Calculated properties

Q: What does PBEsol give for tetragonal NbRu6Ti5 in I4/mmm?
A: The density of states within about 0.4 eV of the Fermi energy is 0.500 states/eV per atom.

Q: What does PBEsol give for Zr-site Hf in monoclinic MoSi6TiZr in P2 (1 in 4)?
A: The substitution energy E_sub is 0.07 eV.

Task: estimate the PBE result for the (001) face of cubic PdTe2 (palladium ditelluride) in Pa-3 (10.0 Å film).
Answer: electron work function 4.55 eV

Q: What does r²SCAN+rVV10 give for orthorhombic GeO16Si3Sn4 in Immm?
A: The hole effective mass (harmonic mean over directions) is 1.358 mₑ and the energy relative to the composition-weighted average of SnGeO4 and SnSiO4 in their Cmmm forms is 2.788 meV per atom.

Q: What does HSE06 give for a sheet of HfTiTe4?
A: The valence band maximum below the vacuum level is 4.82 eV.

Q: What does r2SCAN give for the (11-20) rhombohedral AuP2Tl surface in R3m (6.1 Å film)?
A: The electron work function is 4.75 eV.

Task: estimate the PBE result for YScN2 in P4/mmm (remark: without LO-TO splitting).
Answer: top zone-centre optical mode 514 cm-1

Q: What does r2SCAN give for orthorhombic B2CoFe2Ni in Fmm2?
A: The density of states within about 0.2 eV of the Fermi energy is 0.566 states/eV per atom, the spin polarization ratio near the Fermi energy is -52.59 % and the largest on-site spin moment is 2.296 μB.

Task: estimate the PBEsol result for Te-site As in cubic SnTe2 (tin ditelluride) in Pa-3 (1 in 16).
Answer: unit-cell edge length a 7.398 Å, doped-site bond distance d_avg, averaged over the 4 nearest neighbours 2.785 Å and volumetric strain based on volume per atom -2.903 %

Q: What does PBE give for Ge-site Bi in orthorhombic Ge2O8TiZr in Immm (1 in 6)?
A: The unit-cell edge length a is 6.119 Å, the b lattice parameter is 6.638 Å, the unit cell dimension c is 6.690 Å, the doped-site bond distance d_avg, averaged over the 6 nearest neighbours is 2.202 Å and the volumetric strain based on volume per atom is 4.117 %.

Q: What does LDA give for the (100) tetragonal BaGeMn surface in P4/nmm (3.9 Å film) (remark: doubtful: this method may have relaxed the cell to another structure than the given one)?
A: The E_surf is 1.03 J/m².

Task: estimate the PBEsol result for monoclinic As3Ga3In2P2 in Cm.
Answer: average nearest-neighbor distance around Ga (CN = 4) 2.426 Å and average nearest-neighbor distance around In (CN = 4) 2.583 Å

Task: estimate the PBE result for the (11-20) anti-CdI2-type dititanium oxide surface (6.0 Å film).
Answer: electron work function 3.16 eV

Q: What does PBE give for trigonal SnC (tin carbide) in P3m1?
A: The unit-cell edge length a is 3.585 Å, the unit cell dimension c is 9.118 Å, the density is 6.417 g/cc, the average nearest-neighbour interatomic distance is 1.992 Å and the shortest interatomic contact is 1.551 Å.

Q: What does PBE give for the (001) tetragonal AlN2Sc surface in I4_1/amd (4.2 Å film)?
A: The electron affinity χ is 2.35 eV.

Q: What does PBEsol give for neutral N in an interstitial position in rhombohedral Co4GeSi3 in R3 (32-atom cell, from the pure elements) (remark: doubtful)?
A: The ΔEf is 2.57 eV.